Crystal & Symmetry & Theory & Remark & Pugh's ductility index (B/G) & Longitudinal wave velocity [km s⁻¹] & Transverse sound velocity [km s⁻¹] & Debye-averaged speed of sound [km s⁻¹] & Characteristic Debye temperature Θ [K] & Minimal lattice thermal conductivity (k_min) [W/(m·K)] \\
\hline
WIn2BiO8 & Cmmm & DFT-r2SCAN & metallic, and in good metals electrons carry most of the heat & 2.33 & 5.77 & 3.02 & 3.37 & 427 & 1.2 \\
Ir2NbTaLa & I-4m2 & DFT-r2SCAN & metallic, and in good metals electrons carry most of the heat & 2.80 & 4.32 & 2.13 & 2.39 & 257 & 0.62 \\
SrMg3Al2 & C2/m & DFT-r2SCAN & metallic, and in good metals electrons carry most of the heat & 1.64 & 5.51 & 3.19 & 3.54 & 358 & 0.76 \\
Ir4MnW3 & I4/mmm & DFT-r2SCAN & metallic, and in good metals electrons carry most of the heat & 1.82 & 5.31 & 2.99 & 3.33 & 406 & 1.1 \\